Computed values

CsICl6(11-20) surface (space group R-3m), 15.0 Å thick
functional: r²SCAN+SOC
remark: doubtful: it includes the strain energy of another functional's geometry
specific surface energy: 0.04 J/m^2

SrCa2Au3(101) surface (space group P4/mmm), 13.8 Å thick
functional: HSE
remark: doubtful: it includes the strain energy of another functional's geometry
specific surface energy: 0.74 J/m^2

RbCuO2(100) surface (space group Cmcm), 12.1 Å thick
functional: HSE
specific surface energy: 0.23 J/m^2

Ba2SrAg (space group Pnma), (010) surface, 16.6 Å film
functional: MACE-MPA-0 (machine-learned potential)
specific surface energy: 0.24 J/m^2

Cu2Al(10-10) surface (space group P-3m1), 10.7 Å thick
functional: LDA
remark: doubtful: it includes the strain energy of another functional's geometry
specific surface energy: 1.87 J/m^2

RbSrCl3(001) surface (space group Pnma), 15.2 Å thick
functional: HSE
specific surface energy: 0.24 J/m^2

CaCuSb(11-20) surface (space group P6_3/mmc), 4.4 Å thick
functional: r²SCAN
specific surface energy: 0.87 J/m^2

MoRu3Al2(110) surface (space group P4/mmm), 8.4 Å thick
functional: OFR2
remark: doubtful: it includes the strain energy of another functional's geometry
specific surface energy: 2.56 J/m^2

Sr2InAs2(100) surface (space group Cmc2_1), 6.5 Å thick
functional: optB88-vdW
remark: doubtful: it includes the strain energy of another functional's geometry
specific surface energy: 0.71 J/m^2

BaBF5 (space group Pmn21), (100) surface, 5.0 Å film
functional: GGA-PBEsol
specific surface energy: 0.21 J/m^2

MgCu2Se2 (space group R-3m), (11-20) surface, 11.7 Å film
functional: GGA-PBEsol
specific surface energy: 0.52 J/m^2

YSc4N5 (space group I4/m), (100) surface, 7.2 Å film
functional: GGA-PBEsol
specific surface energy: 1.69 J/m^2